transition-state theory on ωB97M-V//r2SCAN+rVV10 gives the reaction [C4H7O2]* + Hf(NMe2)4 → NMe2* + [C4H7O2]Hf(NMe2)3 (Hf(NMe2)4 = tetrakis(dimethylamido)hafnium) at a full inhibitor layer of butanoic acid (bound by nPrCOOH + NH2* → C4H7O2* + NH3; 4.3 per nm²) on amorphous Si3N4 with 4.3 NH2 and 4.3 NH per nm² (1.16 nm² cell, gas at 10 Pa) (remark: not checked against measurements; from a constrained structure, not a true saddle; its edge-sharing tetrahedra may be unusually reactive; one patch of a glass that a learned potential made; the final products' energy is unknown; the slab has a lower form; with estimated vibrations) a log10 of the net rate per site in s⁻¹, ignoring competing reactions (150 °C) of -52.3, a log10 of the net rate per site in s⁻¹, ignoring competing reactions (250 °C) of -43.6 and a log10 of the net rate per site in s⁻¹, ignoring competing reactions (350 °C) of -37.7.

PBEsol on rescaled r2SCAN geometries predicts that a freestanding 0.9-nm-thick (010)-oriented thin film of PtSi (Pnma, no. 62) (5 atomic layers, 300 K, current along [001]) (remark: not checked against measurements) has a ballistic conductance per width of 2.77 G₀/nm, a ballistic conductance per cross-sectional area of 0.239 ×10¹⁵ S/m², a ratio to the bulk's ballistic conductance per area of 0.601 and a ratio to the bulk's conductivity (at the same constant relaxation time) of 0.302.

harmonic transition-state theory on optB88-vdW//rev-vdW-DF2 predicts that the reaction N2H4* + Cl* → NH2NH* + HCl* on Mo/N-terminated β-Mo2N(001) (remark: the same calculation in rev-vdW-DF2 missed its lab check on barriers; a lower minimum lies just before the saddle; no saddle, and the path may rise further) has a log10 of the forward rate constant in s⁻¹ (200 °C, per site at unit coverages) of -0.5, a log10 of the forward rate constant in s⁻¹ (300 °C, per site at unit coverages) of 2.1 and a log10 of the forward rate constant in s⁻¹ (400 °C, per site at unit coverages) of 3.9.

r2SCAN+rVV10 predicts that Na_In in free-standing monolayer InSe (remark: such values missed their lab check) has a transition level above valence band (-1/-2) of 2.07 eV, a transition level below conduction band (-1/-2) of 0.00 eV and a transition level relative to the vacuum level (-1/-2) of -4.20 eV.

r2SCAN-D4//ωB97X-D3(BJ) predicts that the gas-phase dissociation SiMe(NMe2)2 → SiMe(NMe2) + NMe2 (remark: not checked against measurements) has a bond dissociation energy at 0 K of 2.26 eV.

scalar-relativistic PBE0 gives a pair of neutral Rh and Os atoms in vacuum (lowest electronic state found, relative to the separate atoms) (remark: not checked against measurements; lacks spin-orbit coupling, which matters here) an interaction energy (1.8 Å apart) of 0.640 eV, an interaction energy (2 Å apart) of -2.166 eV and an interaction energy (2.2 Å apart) of -2.872 eV.

r2SCAN+rVV10//rev-vdW-DF2 predicts that Ru(EtCp)2 adsorbed on Ru(0001) precovered with 7.5 NH per nm² (1.59 nm² cell) (remark: the same calculation in rev-vdW-DF2 missed its lab check on clean surfaces) has an adsorption energy (negative if bound) of -1.32 eV.

HSE06 ΔSCF on r2SCAN+rVV10 geometries predicts that a surface O atom (bonded to Si, and to Si of the adsorbate; accepting an H bond from O; 0.1 Å above the adsorbate-free surface's top heavy atom) beside the adsorbed product of the step O-H* + SiMe3(NMe2) → O-SiMe3* + HNMe2 on α-quartz SiO2(0001) with a geminal silanol surface concentration of 9.7 × 10¹⁴ cm⁻² (coverage 0.70 per nm²) (remark: its lab check passed, but had no case like this; the product may have lower forms) has a core-level O 1s binding energy (from the vacuum level of the adsorbate-free surface, calibrated to one measured line) of 537.62 eV and a core-level O 1s binding-energy shift (relative to the substrate's own line) of -0.36 eV.

r2SCAN+rVV10 predicts that an Al atom (in C4H10AlO; bonded to O and C, and to Co of the surface) of reacted AlMe2(OiPr) (split into C4H10AlO (on Co and Si) and CH3 (on Si)) on bare CoSi2(111), ending in a Si-Co-Si trilayer (coverage 0.91 per nm²) (remark: other products may be lower) has a bond length Al-O of 1.86 Å, a bond length Al-C of 1.94 Å, a bond length Al-Co (to the surface) of 2.33 Å and a height above the adsorbate-free surface's top heavy atom of 1.7 Å.

CCSD(T)//ωB97X-D3(BJ) gives the gas-phase dissociative ionization e⁻ + Sb2 → Sb⁺ + Sb + 2 e⁻ (parent molecule: diantimony) (remark: not checked against measurements; an atom's spin-orbit lowering may be too small) a thermochemical threshold energy at 0 K of 11.31 eV.

scalar-relativistic PBE0 gives a pair of neutral Ar and Cd atoms in vacuum (lowest electronic state found, relative to the separate atoms) (remark: not checked against measurements) an interaction energy (1.3 Å apart) of 42.00 eV, an interaction energy (1.4 Å apart) of 29.15 eV, an interaction energy (1.5 Å apart) of 20.32 eV, an interaction energy (1.6 Å apart) of 14.24 eV, an interaction energy (1.8 Å apart) of 7.185 eV and an interaction energy (2 Å apart) of 3.780 eV.

DFT-HSE06 predicts that the V(Ge)–F(i) pair in zincblende SiGe (an ordered alloy, charge -2, spin 1/2, about Cs symmetry, nucleus: Ge with 4 Si at 2.40 to 2.43 Å, 4.13 Å from the atom with the most spin, mean of 2 alike) has a net spin on the atom (in its Voronoi cell) of 0.027 electrons, a net s spin on the atom (in its PAW sphere) of 0.003 electrons, a net p spin on the atom (in its PAW sphere) of 0.013 electrons and a net d spin on the atom (in its PAW sphere) of 0.001 electrons.

DFT-r2SCAN gives a Zn atom (bonded to 5 O; 2.51 Å from the defect) at interstitial H (charge -1; as a hydroxyl; nearest metals Zn at 2.5 Å, Ga at 2.5 Å, In at 2.6 Å, In at 2.7 Å and Zn at 3.0 Å) in amorphous InGaZnO4 of low density (5.24 g/cm³) (remark: such values missed their lab check; a learned potential made the glass; metals trap two of the electrons, and in HSE06 such forms are almost never as stable as charge +1; includes a lasting rearrangement of the glass) a quadrupole coupling C_Q of ⁶⁷Zn of 21.4 MHz and a field-gradient asymmetry η of 0.10.

rev-vdW-DF2 predicts that chd (1,3-cyclohexadiene) adsorbed on Ir(211) (1.09 nm² cell, chd: 1,3-cyclohexadiene) (remark: not checked against measurements; a forced packing, past saturation) has a mean adsorption energy per adsorbate (negative if bound) (3.7 per nm²) of -1.84 eV.

HSE06 on r2SCAN+rVV10 geometries gives wurtzite AlN with Sc on 25% of the cation sites ((0001) film at +2% biaxial strain, one quasi-random Al36Sc12N48 cell, uniform polarization reversal through the layered hexagonal structure) (remark: not checked against measurements) a switching barrier of 154.7 meV per formula unit.

DFT-r2SCAN gives a Ga atom (neighbours O at 1.87, 1.90, 1.93, 1.95 and 2.11 Å; nearest metal Zn at 3.03 Å) in amorphous In-Ga-Zn oxide (In:Ga:Zn = 3:1:2) (defect-free, quenched sample 1) (remark: not checked against measurements; a learned potential made the glass) an initial-state Ga 1s binding-energy shift (relative to its element's mean in the defect-free film) of -0.19 eV.

LAK ΔSCF on r2SCAN geometries gives the nearest metal to an H on metal at an O vacancy holding one H (charge +1) in amorphous multicomponent oxide with In, Ga and Zn cations in a mole ratio of 2:1:2 (remark: not checked against measurements; a learned potential made the glass; some sites include a lasting rearrangement of the glass) a scatter (1σ) of the core-level Zn 2p binding-energy shift (over 4 sites where that is Zn) of 0.30 eV.

optB88-vdW//r2SCAN+rVV10 predicts that the reaction MoCl5 → MoCl4* + Cl* at a full inhibitor layer of (dimethylamino)trimethylsilane (bound by SiMe3(NMe2) + H* → SiC3H9* + C2H7N; 2.7 per nm²) on amorphous WO3 with 4.1 OH per nm² (a model of tungsten's native oxide) (1.46 nm² cell) (remark: not checked against measurements; a surface atom is drawn up, over an unknown barrier; one patch of a glass that a learned potential made) has a reaction energy (from the separated reactants to the adsorbed products) of -0.39 eV.

ωB97M(2)//PBE0-D3(BJ) predicts that the gas-phase reaction [ZnMe(OiPr)]2 → 2 ZnMe(OiPr) (remark: not checked against measurements) has a dissociation enthalpy at 298 K of 156.9 kJ/mol.

HSE06 ΔSCF on r2SCAN+rVV10 geometries predicts that a C atom (bonded to 3 H and N; one of 8 alike) of gaseous tetrakis(dimethylamido)hafnium (Hf(NMe2)4) (isolated molecule) (remark: its lab check passed, but lacked some of these elements) has a core-level C 1s binding energy (from the vacuum level, calibrated to one measured line) of 290.88 eV and a core-level C 1s binding-energy shift (relative to C bonded to 4 H in gaseous CH4) of 0.04 eV.

DFT-HSE06 predicts that tetragonal (P42/nmc) Hf0.5Zr0.5O2 with S on 6.25% of the anion sites (stress-free, one quasi-random Hf16Zr16O60S4 cell) (remark: not checked against measurements; the tetragonal cell is distorted, and is tetragonal only on average) has a mean optical permittivity of 4.84.

ωB97M-V without VV10//ωB97X-D3(BJ) gives gaseous MoBr (name: molybdenum monobromide) (remark: not checked against measurements) a mean static electronic polarizability of 11.2 Å³.

LAK on r2SCAN geometries predicts that a Zn atom (bonded to 4 O at 1.89 to 2.14 Å) in amorphous Ga-Zn oxide (Ga:Zn = 1:2) (defect-free, quenched sample 1) (remark: such values missed their lab check; a learned potential made the glass) has a quadrupole coupling C_Q of ⁶⁷Zn of 26.2 MHz.

HSE06 on r2SCAN+rVV10 geometries gives antipolar orthorhombic (Pbca) ZrO2 with Sc on 6.25% of the cation sites and F on 3.12% of the anion sites (stress-free, one quasi-random Zr30Sc2O62F2 cell) (remark: not checked against measurements) a highest filled level relative to the polar Pca21 phase's (aligned at the anions) of -0.11 eV and a lowest empty level relative to the polar Pca21 phase's (aligned at the anions) of -0.16 eV.

transition-state theory on rev-vdW-DF2//r2SCAN+rVV10 gives the reaction CH3* + H* → CH4(g) (recombinative desorption) at two neighbouring top atoms (In-CH3 and Ga-H) on otherwise hydrogen-covered GaN(0001) surface (H on three top atoms in four, 1.05 nm² cell) (remark: r2SCAN+rVV10 missed its lab check on barriers) a log10 of the rate constant of crossing the barrier in s⁻¹ (700 °C) of 0.7, a log10 of the rate constant of crossing the barrier in s⁻¹ (900 °C) of 2.8 and a log10 of the rate constant of crossing the barrier in s⁻¹ (1100 °C) of 4.3.

PBEsol at r2SCAN's lattice predicts that the Mg(Si)–O(i) pair in 4H-SiC (4H polytype, charge -2, C1 symmetry, local vibrational mode: the 2nd highest of 2 found about its light atoms, mostly of atoms other than the defect's O) has a harmonic wavenumber of 1068 cm-1.

r2SCAN-D4//ωB97X-D3(BJ) predicts that the gas-phase dissociation Si(vinyl)Cl → Si(vinyl) + Cl (remark: not checked against measurements) has a bond dissociation energy at 0 K of 4.43 eV.

scalar-relativistic MP2 gives a pair of neutral Si and Kr atoms in vacuum (lowest electronic state found, relative to the separate atoms) (remark: not checked against measurements) an interaction energy (0.5 Å apart) of 1050.3 eV, an interaction energy (0.6 Å apart) of 594.7 eV, an interaction energy (0.7 Å apart) of 355.3 eV, an interaction energy (0.8 Å apart) of 228.4 eV, an interaction energy (0.9 Å apart) of 154.5 eV and an interaction energy (1 Å apart) of 107.1 eV.

ωB97M-V/SMD//B3LYP-D4 with no outer waters gives [Ti(C6H4O2)(OH)3(H2O)]− in water (distorted octahedral, singlet, ligand bound by 2 phenolic O; ligand, in any protonation state: catecholate) a HOMO energy of -7.496 eV, a LUMO energy (may be a diffuse state) of 0.761 eV, a continuum solvation energy of -295.9 kJ/mol and a dipole moment (about the center of mass) of 8.32 D.

DFT-PBEsol predicts that antipolar orthorhombic (Pbca) Hf0.5Zr0.5O2 co-doped with 12.5 cat.% Ga and 12.5 cat.% Ta (stress-free, one quasi-random Hf12Zr12Ga4Ta4O64 cell) (remark: not checked against measurements) has a calculated band gap (counting any defect levels) of 3.5 eV.

harmonic transition-state theory on r2SCAN+rVV10//rev-vdW-DF2 gives the reaction MoH2Cp2* → MoHCp2* + H* on Si-terminated tetragonal MoSi2(112) precovered with 15.7 Si per nm² (1.65 nm² cell) (remark: the same calculation in rev-vdW-DF2 missed its lab check on clean surfaces' barriers; the surface itself rearranges; the layer rearranges into a lower form than its reference; an adsorbed state may be short-lived; the barrier may be far too high, as the path may not begin at the reactant's lowest pose; the search may have missed a lower arrangement of the layer; the layer is metastable; may be too fast, as any rise to the separated fragments isn't counted) a log10 of the forward rate constant in s⁻¹ (200 °C) of 0.0, a log10 of the forward rate constant in s⁻¹ (300 °C) of 2.2 and a log10 of the forward rate constant in s⁻¹ (400 °C) of 3.8.

a mean-field microkinetic model on RPBE//rev-vdW-DF2 (worse than guessing on published processes) predicts that the thermal ALD cycle MoF5 → purge → SiHCl3 → purge → H2 → purge for Mo3Si on the Si-terminated (110) surface of Mo3Si (doses: 10 Pa for 2 s then 100 Pa for 10 s then 100 Pa for 10 s, with 5 s purges) (remark: this model missed its lab check; growth from the precursor alone may be false; some by-products' volatility is assumed; saturation is unsure, as dense layers rebuild the surface; etching; that may be false, as this functional puts deposition too far uphill; the amount may depend on the film's assumed reach; etching may be this functional's error) has a net Mo growth per cycle (400 °C) of -3.0 atoms/nm² and a net Si growth per cycle (400 °C) of -1.0 atoms/nm².